Calculated properties

CO2 in P3121 by DFT (PBEsol) → ρ 3.397 g cm⁻³, ⟨dNN⟩ 1.394 Å, lattice parameter along the a axis 4.028 Å, c lattice constant 4.593 Å, minimum C–neighbor distance d_min 1.394 Å [experimental value: CO2 (solid, Pa-3): density = 1.56 g/cm³ (solid)]
beta-TaNO, +0.8% (010) biaxial strain by PET-OMat-S (machine-learned potential) → strain energy per atom 1.923 meV atom⁻¹, direction-averaged in-plane stress σip (positive for tension) 3.525 GPa